DFT results

| crystal | space group | case | theory | remark | result |
|---|---|---|---|---|---|
| rhombohedral SrBi2Se4 | #166 | - | r²SCAN+rVV10 | - | specific heat at constant volume at 298 K 0.207 J/(g K) |
| orthorhombic Mg2CdS3 | #43 | - | r2SCAN | - | average total dielectric constant (electronic + ionic) 7.1; average polar phonon energy 44 meV; mean phonon frequency 28 meV |
| tetragonal KAgO | #139 | - | HSE06 | - | optical dielectric constant 3.34; n 1.83; birefringence 0.195; reflectivity below the band gap 0.086; αel 6.89 Å³ per formula unit |
| trigonal ZnPtSbO6 | #163 | - | r2SCAN | - | F_vib(50 K) 69 meV per atom; F_vib(100 K) 67 meV per atom; F_vib(200 K) 58 meV per atom; F_vib(298 K) 42 meV per atom; F_vib(600 K) -42 meV per atom; F_vib(1000 K) -209 meV per atom |
| rhombohedral SrGa2SnO6 | #148 | for T = 600 K | r2SCAN | - | frequency at 50% cumulative lattice thermal conductivity 61 cm-1; frequency at 90% cumulative lattice thermal conductivity 214 cm-1 |
| hexagonal Ba5Bi3 | #193 | - | r²SCAN+rVV10 | without LO-TO splitting | highest optical phonon frequency at Γ 112 cm-1 |
| AgRhTeO6 | P-31c | - | r2SCAN | - | shortest Te–O bond length 1.95 angstrom; shortest Rh–O bond length 1.97 angstrom; shortest Ag–O bond length 2.32 angstrom |
| orthorhombic ZnPd2PtO6 | #65 | holes | HSE06 with spin–orbit coupling | - | Seebeck coefficient at 300 K and a carrier concentration of 1e+18 cm⁻³ 146 μV K⁻¹; Seebeck coefficient at 300 K and a carrier concentration of 1e+19 cm⁻³ 296 μV K⁻¹; Seebeck coefficient at 300 K and a carrier concentration of 1e+20 cm⁻³ 164 μV K⁻¹; Seebeck coefficient at 300 K and a carrier concentration of 1e+21 cm⁻³ 61 μV K⁻¹ |
| orthorhombic Pt2NiGe | #69 | - | HSE06 with spin–orbit coupling | - | a-axis electrical conductivity per relaxation time σ/τ of the undoped material at 300 K 44 ×10¹⁸ per Ω m s; a-axis electrical conductivity per relaxation time σ/τ of the undoped material at 600 K 57 ×10¹⁸ per Ω m s; a-axis electrical conductivity per relaxation time σ/τ of the undoped material at 900 K 71 ×10¹⁸ per Ω m s; undoped electrical conductivity over relaxation time along the b axis at 300 K 56 ×10¹⁸ per Ω m s; undoped electrical conductivity over relaxation time along the b axis at 600 K 68 ×10¹⁸ per Ω m s; undoped electrical conductivity over relaxation time along the b axis at 900 K 81 ×10¹⁸ per Ω m s |
| monoclinic RbLi2Ga2(BO3)3 | #13 | - | r2SCAN | - | Rb root mean square displacement (1D RMSD) at 0 K 0.054 angstrom; Li root mean square displacement (1D RMSD) at 0 K 0.078 angstrom; Ga root mean square displacement (1D RMSD) at 0 K 0.041 angstrom; B root mean square displacement (1D RMSD) at 0 K 0.055 angstrom; O root mean square displacement (1D RMSD) at 0 K 0.062 angstrom |
| PdPt2Zn3 | P4/mmm | - | PBEsol with spin–orbit coupling | - | highest phonon energy ħω_max 28 meV |
| trigonal Ti6O | #162 | O 1s core level | HSE06 | - | binding energy EB (EF = 0) 531.32 eV |